| Crystal | Case | Theory | Remark | Thermochemical threshold energy at 0 K [eV] |
|---|---|---|---|---|
| electron-induced heterolytic dissociation InH$_{2}$(OH$_{2}$) → InH$_{2}$⁻ + H$_{2}$O⁺ in the gas phase | - | ωB97M-V//ωB97X-D3(BJ) | not checked against measurements | 11.47 |
| gas-phase dissociative ionization e⁻ + AlMe(acac) → AlMe⁺ + acac + 2 e⁻ | acac: acetylacetonato | ωB97M-V//ωB97X-D3(BJ) | not checked against measurements | 11.59 |
| gas-phase EI fragmentation IrOF + e⁻ → [IrO]⁺ + F + 2e⁻ | - | B2GP-PLYP-D3(BJ)//ωB97X-D3(BJ) | not checked against measurements | 14.81 |
| gas-phase dissociative ionization e⁻ + MoCl(OEt) → Mo(OEt)⁺ + Cl + 2 e⁻ | - | CCSD(T)//ωB97X-D3(BJ) | not checked against measurements | 11.33 |
| gas-phase AlF$_{2}$⁺ production via e⁻ + AlF$_{2}$(NH$_{2}$) → AlF$_{2}$⁺ + NH$_{2}$ + 2e⁻ | - | ωB97M-V//ωB97X-D3(BJ) | not checked against measurements | 13.24 |
| gas-phase SiCl$_{2}$⁺ production via e⁻ + SiCl$_{2}$(OH) → SiCl$_{2}$⁺ + OH + 2e⁻ | - | PBE0-D3(BJ)//ωB97X-D3(BJ) | not checked against measurements | 13.05 |
| gas-phase ion-pair formation e⁻ + SnMe3(CH2SiMe3) → SnMe2(CH2SiMe3)⁺ + CH3⁻ + e⁻ | - | ωB97M-V//ωB97X-D3(BJ) | not checked against measurements | 8.89 |
| gas-phase CF$_{2}$C⁺ production via e⁻ + C$_{3}$F$_{3}$ → CF$_{2}$C⁺ + CF + 2e⁻ | parent molecule: trifluoropropargyl radical | ωB97M-V//ωB97X-D3(BJ) | not checked against measurements | 15.89 |
| the gas-phase dissociative ionization e⁻ + ReO2F2 → ReO2F⁺ + F + 2 e⁻ | - | CCSD(T)//ωB97X-D3(BJ) | not checked against measurements; some of this molecule's thresholds have a large triples correction | 14.27 |
| gas-phase dissociative ionization e⁻ + Cu(allyl)2 → Cu(allyl) + allyl⁺ + 2 e⁻ | - | ωB97M-V//ωB97X-D3(BJ) | not checked against measurements | 9.40 |
| the gas-phase dissociative electron attachment e⁻ + ZnMe(NSi2H6) → ZnMe + NSi2H6⁻ | - | B2GP-PLYP-D3(BJ)//ωB97X-D3(BJ) | not checked against measurements | 1.22 |
| gas-phase dissociative ionization e⁻ + Sn(OH)(dmamp) → Sn(OH)⁺ + dmamp + 2 e⁻ | dmamp: 1-dimethylamino-2-methyl-2-propoxo | ωB97M-V//ωB97X-D3(BJ) | not checked against measurements | 10.89 |
| gas-phase dissociative electron attachment e⁻ + BMe2(OSiMe3) → BMe2 + OSiMe3⁻ | - | ωB97M-V//ωB97X-D3(BJ) | not checked against measurements | 3.57 |
| gas-phase electron-impact dissociative ionization TaF$_{2}$(NH$_{2}$) + e⁻ → F⁺ + TaF(NH$_{2}$) + 2e⁻ | - | ωB97M-V//ωB97X-D3(BJ) | not checked against measurements; a ground state's spin is unsure | 23.95 |
| gas-phase Fe(CO)$_{2}$(PH$_{3}$)⁺ production via e⁻ + Fe(CO)$_{3}$(PH$_{3}$) → Fe(CO)$_{2}$(PH$_{3}$)⁺ + CO + 2e⁻ | - | r2SCAN-D4//ωB97X-D3(BJ) | not checked against measurements; a ground state's spin is unsure | 8.75 |
| the gas-phase dissociative ionization e⁻ + SeO2(OH) → SeO2 + OH⁺ + 2 e⁻ | - | PBE0-D3(BJ)//ωB97X-D3(BJ) | not checked against measurements | 14.14 |
| electron-impact ion-pair formation from gas-phase Zr(O)H$_{2}$ giving ZrH$_{2}$⁺ and O⁻ | - | B2GP-PLYP-D3(BJ)//ωB97X-D3(BJ) | not checked against measurements | 13.63 |
| gas-phase dissociative electron attachment e⁻ + Mo(EtCp)2H2 → Mo(EtCp)H2 + EtCp⁻ | - | B2GP-PLYP-D3(BJ)//ωB97X-D3(BJ) | not checked against measurements | 3.77 |
| the gas-phase dissociative electron attachment e⁻ + RuCp(allyl)(CO) → RuCp(CO) + allyl⁻ | - | ωB97M-V//ωB97X-D3(BJ) | not checked against measurements | 3.08 |
| electron-impact ion-pair formation from gas-phase InH$_{2}$(NiPr$_{2}$) giving InH(NiPr$_{2}$)⁺ and H⁻ | - | B2GP-PLYP-D3(BJ)//ωB97X-D3(BJ) | not checked against measurements | 8.23 |
| the gas-phase dissociative ionization e⁻ + GaF(NH2) → GaF⁺ + NH2 + 2 e⁻ | - | PBE0-D3(BJ)//ωB97X-D3(BJ) | not checked against measurements | 11.70 |
| gas-phase ion-pair formation e⁻ + SnH2(PMe3) → SnH2⁻ + PMe3⁺ + e⁻ | - | B2GP-PLYP-D3(BJ)//ωB97X-D3(BJ) | not checked against measurements | 7.83 |
| gas-phase dissociative electron attachment e⁻ + ZnMe(OH) → ZnMe⁻ + OH | - | r2SCAN-D4//ωB97X-D3(BJ) | not checked against measurements | 3.53 |
| gas-phase ion-pair formation e⁻ + n-C6H14 → CH3CH2CH2CH2CH2⁺ (rearranged) + CH3⁻ + e⁻ | parent molecule: hexane | B2GP-PLYP-D3(BJ)//ωB97X-D3(BJ) | not checked against measurements | 10.64 |